r2SCAN+rVV10+SOC run on monoclinic selenium disulfide (C2), P1-type order, 67% pairs of dissimilar atoms (remark: doubtful: it includes the strain energy of another functional's geometry) finished: energy relative to the C2 ordering with 67% unlike pairs = 0.003 meV atom⁻¹
r²SCAN run on GeSiS2Se2 (P1), P1 order with 58% unlike pairs finished: energy relative to the C2 ordering with 67% unlike pairs = 0.947 meV atom⁻¹
PW91 run on triclinic CdAl2Se2Te2 (P1) (remark: doubtful: it includes the strain energy of another functional's geometry) finished: energy relative to the C2 ordering with 67% unlike pairs = 38.77 meV atom⁻¹